crystal; system; functional; remark; energy relative to the polar Pca21 film [meV per formula unit]
defective monoclinic ZrO2 (P21/c) containing non-charge-compensated O vacancies, 3.12% of O sites; lattice-matched to the (001) plane of the polar phase at 0% biaxial strain, in its own lowest-energy orientation, Zr32O62 supercell; HSE06 on r2SCAN+rVV10 geometries; not checked against measurements; -46.9
polar orthorhombic (Pca21) HfO2 with Ba on 6.25% of the cation sites and compensating vacancies on 3.12% of the O sites; clamped to the polar phase's (111) plane at -2% biaxial strain, in its own lowest orientation, one quasi-random Hf30Ba2O62 cell; r2SCAN+rVV10; not checked against measurements; 0.0
orthorhombic antipolar Hf0.5Zr0.5O2 (space group No. 61, Pbca) containing cerium on 12.5% of its cation sites; epitaxially strained to the (111) plane of the polar phase at -2% biaxial strain, in its own lowest-energy orientation, single Hf14Zr14Ce4O64 SQS; HSE06 on r2SCAN+rVV10 geometries; not checked against measurements; -6.1
monoclinic (P21/c) HfO2 with uncompensated vacancies on 3.12% of the O sites; clamped to the polar phase's (001) plane at -2% biaxial strain, in its own lowest orientation, Hf32O62 cell; r2SCAN+rVV10; not checked against measurements; -28.8
polar orthorhombic (Pca21) HfO2 with Y on 6.25% of the cation sites and compensating vacancies on 1.56% of the O sites; clamped to the polar phase's (001) plane at -1% biaxial strain, in its own lowest orientation, one quasi-random Hf30Y2O63 cell; DFT-PBEsol; not checked against measurements; 0.0
orthorhombic antipolar HfO2 (space group No. 61, Pbca) containing cerium on 6.25% of its cation sites; epitaxially strained to the (001) plane of the polar phase at +3% biaxial strain, in its own lowest-energy orientation, single Hf30Ce2O64 SQS; r2SCAN+rVV10; not checked against measurements; -23.4
antipolar orthorhombic (Pbca) HfO2 with Lu on 6.25% of the cation sites and compensating vacancies on 1.56% of the O sites; clamped to the polar phase's (111) plane at +2% biaxial strain, in its own lowest orientation, one quasi-random Hf30Lu2O63 cell; r2SCAN+rVV10; not checked against measurements; -10.6
tetragonal (P42/nmc) Hf0.5Zr0.5O2 with Ba on 3.12% of the cation sites and compensating vacancies on 1.56% of the O sites; clamped to the polar phase's (001) plane at 0% biaxial strain, in its own lowest orientation, one quasi-random Zr16Hf15BaO63 cell; DFT-r2SCAN; "the same calculation in r2SCAN+rVV10 missed its lab check; the tetragonal cell is distorted, and is tetragonal only on average"; 59.0
t-phase Hf0.5Zr0.5O2 (P42/nmc) with 3.12% Sr (cation-site basis) and 1.56% compensating O vacancies (O-site basis); epitaxially strained to the (001) plane of the polar phase at -1% biaxial strain, in its own lowest-energy orientation, single Zr16Hf15SrO63 SQS; HSE06 on r2SCAN+rVV10 geometries; the same calculation in r2SCAN+rVV10 missed its lab check; 40.9
t-phase HfO2 (P42/nmc) with 6.25% Gd (cation-site basis) and 1.56% compensating O vacancies (O-site basis); epitaxially strained to the (001) plane of the polar phase at 0% biaxial strain, in its own lowest-energy orientation, single Hf30Gd2O63 SQS; DFT (LDA); "the same calculation in r2SCAN+rVV10 missed its lab check; the tetragonal cell is distorted, and is tetragonal only on average"; 34.0
P21/c HfO2 with N substituting on 3.12% of anion sites, charge-balanced by O vacancies at 1.56% site concentration; lattice-matched to the (111) plane of the polar phase at -2% biaxial strain, in its own lowest-energy orientation, Hf32O61N2 supercell; DFT-PBEsol; "not checked against measurements; the monoclinic phase is strongly distorted"; 1.8
monoclinic (P21/c) ZrO2 with Er on 6.25% of the cation sites and compensating vacancies on 1.56% of the O sites; clamped to the polar phase's (001) plane at 0% biaxial strain, in its own lowest orientation, one quasi-random Zr30Er2O63 cell; DFT-PBEsol; not checked against measurements; -36.9
Pca2₁ ZrO2 with 12.5% Y on cation sites, compensated by vacancies on 3.12% of O sites; epitaxially strained to the (111) plane of the polar phase at 0% biaxial strain, in its own lowest-energy orientation, single Zr28Y4O62 SQS; DFT-r2SCAN; "not checked against measurements; a more distorted form of the stress-free polar phase is lower"; 0.0
t-phase Hf0.5Zr0.5O2 (P42/nmc) with 6.25% Mg (cation-site basis) and 3.12% compensating O vacancies (O-site basis); epitaxially strained to the (001) plane of the polar phase at +2% biaxial strain, in its own lowest-energy orientation, single Hf15Zr15Mg2O62 SQS; r2SCAN+rVV10; "this method missed its lab check; the tetragonal cell is distorted, and is tetragonal only on average"; 16.5
tetragonal polymorph of ZrO2 (P42/nmc) with cerium replacing 6.25% of the host cations; epitaxially strained to the (111) plane of the polar phase at +1% biaxial strain, in its own lowest-energy orientation, single Zr30Ce2O64 SQS; DFT-PBEsol; the same calculation in r2SCAN+rVV10 missed its lab check; 14.5
Hf0.5Zr0.5O2 in the antipolar Pbca structure, dual-substituted on the cation sublattice with 6.25% La and 6.25% Ta; epitaxially strained to the (001) plane of the polar phase at 0% biaxial strain, in its own lowest-energy orientation, single Hf14Zr14La2Ta2O64 SQS; DFT-r2SCAN; not checked against measurements; -9.7
Pca2₁ HfO2 with 6.25% Sr on cation sites, compensated by vacancies on 3.12% of O sites; epitaxially strained to the (111) plane of the polar phase at 0% biaxial strain, in its own lowest-energy orientation, single Hf30Sr2O62 SQS; r2SCAN+rVV10; not checked against measurements; 0.0
Pca2₁ ZrO2 with 6.25% Ga on cation sites, compensated by vacancies on 1.56% of O sites; epitaxially strained to the (001) plane of the polar phase at -2% biaxial strain, in its own lowest-energy orientation, single Zr30Ga2O63 SQS; r2SCAN+rVV10; not checked against measurements; -19.9
Pbca-ZrO2 (antipolar orthorhombic polymorph); lattice-matched to the polar phase's (011) plane under 0% biaxial strain, in its own preferred orientation by energy; DFT-r2SCAN; not checked against measurements; -9.3
Pca2₁ HfO2 with 12.5% Gd on cation sites, compensated by vacancies on 3.12% of O sites; epitaxially strained to the (001) plane of the polar phase at 0% biaxial strain, in its own lowest-energy orientation, single Hf28Gd4O62 SQS; DFT-r2SCAN; not checked against measurements; 0.0
monoclinic (P21/c) Hf0.5Zr0.5O2 with La on 12.5% of the cation sites and compensating vacancies on 3.12% of the O sites; clamped to the polar phase's (001) plane at +2% biaxial strain, in its own lowest orientation, one quasi-random Hf14Zr14La4O62 cell; DFT-PBEsol; "not checked against measurements; the polar phase is strongly distorted"; -39.9
antipolar orthorhombic (Pbca) ZrO2 with Mg on 6.25% of the cation sites and compensating vacancies on 3.12% of the O sites; clamped to the polar phase's (111) plane at 0% biaxial strain, in its own lowest orientation, one quasi-random Zr30Mg2O62 cell; DFT-PBEsol; not checked against measurements; -4.9
polar orthorhombic (Pca21) HfO2 with Ce on 12.5% of the cation sites; clamped to the polar phase's (001) plane at +2% biaxial strain, in its own lowest orientation, one quasi-random Hf28Ce4O64 cell; DFT-r2SCAN; not checked against measurements; -14.0